Computed values

DFT-HSE06 gives a (100) slab of BeZn4S5 (space group I-4m2, no. 119) (3.7 Å film) a theoretical electronic band gap of 4.08 eV.

DFT (LDA) gives a (100) slab of Ba2Pt2In (space group C2/c, no. 15) (10.1 Å film) a vacuum work function of 1.60 eV.